rVV10 run on MoS₆W₂ (Cm, #8) finished: lattice constant a = 16.72 Å, lattice constant b = 3.217 Å, lattice constant c = 6.476 Å
PBEsol run on ordered Ga₀.₂₅Al₀.₇₅N (Pmn2₁, #31) finished: lattice constant a = 3.130 Å, lattice constant b = 10.84 Å, lattice constant c = 5.040 Å